HfGeO4 (hafnium germanate) (No. 113) / PBE / formation energy: -2.44 eV/atom
BaCaHf2O6 (P4mm), P4mm order with 33% unlike pairs / LDA / formation energy: -3.62 eV/atom
PtNi3Ge2Si2 (Pm) / r2SCAN (remark: doubtful: it includes the strain energy of another functional's geometry) / formation energy: -0.42 eV/atom
Sn2CGe (No. 25) / PBE / formation energy: 0.61 eV/atom
ordered Sn0.25Si0.75O2 (No. 12) / SevenNet-l3i5+D3(BJ) (machine-learned potential) / formation energy: -2.39 eV/atom
Cs3NaFe2F8 (C2) / PBE+U / formation energy: -2.79 eV/atom
YScLa2O6 (No. 123) / PBE (remark: doubtful: it includes the strain energy of another functional's geometry) / formation energy: -3.12 eV/atom
Cu6STeCl2 (No. 5) / PBE / formation energy: -0.14 eV/atom
GaCuPt (No. 216) / MACE-MPA-0 (machine-learned potential) / formation energy: -0.16 eV/atom
ordered Al0.6Ga0.4P0.6Sb0.4 (No. 160) / PBE / formation energy: -0.32 eV/atom
ordered LiZnAs0.25P0.75 (No. 215) / PBEsol (remark: doubtful: it includes the strain energy of another functional's geometry) / formation energy: -0.53 eV/atom
NaInO (No. 111) / r2SCAN / formation energy: -0.80 eV/atom
Ba3Zr2O7 (I4/mmm) / LDA / formation energy: -3.69 eV/atom
Ti2ScNaO6 (No. 123) / vdW-DF-C09 / formation energy: -3.11 eV/atom
FeGe2 (iron digermanide) (No. 69) / PBE (remark: doubtful: it includes the strain energy of another functional's geometry) / formation energy: -0.05 eV/atom
AuInO (No. 123) / LDA / formation energy: -0.14 eV/atom
Ti2PbCaS6 (No. 123) / PET-OMat-S (machine-learned potential) / formation energy: -1.06 eV/atom
SrBaTi2O6 (P4/mmm) / PBE / formation energy: -3.11 eV/atom
Mn4N (tetramanganese nitride) (No. 221) / vdW-DF-C09 / formation energy: -0.36 eV/atom [experiment: formation enthalpy = -127.61 kJ/mol (298 K)]
ordered Hf0.5Zr0.5O2 (No. 12) / r2SCAN (remark: doubtful: it includes the strain energy of another functional's geometry) / formation energy: -3.73 eV/atom
InPO4 (indium orthophosphate) (No. 152) / PBEsol / formation energy: -2.03 eV/atom
SbB7P8 (No. 25) / PBE+D3(BJ) / formation energy: 0.31 eV/atom
LiInO2 (P41212) / PBEsol / formation energy: -1.72 eV/atom
Li2SbNbO6 (No. 146) / MACE-MPA-0 (machine-learned potential) / formation energy: -2.19 eV/atom